When ZnNiTcO4 [P1] is calculated with r2SCAN+U shifted to the HSE06 gap, the long-wavelength limit of the optical refractive index n∞ is 2.36, the electronic dielectric constant is 5.59, the RI at 589 nm is 2.50, the birefringence Δn at long wavelengths is 0.316, the Δn at 589 nm is 0.399 and the Abbe coefficient is 11.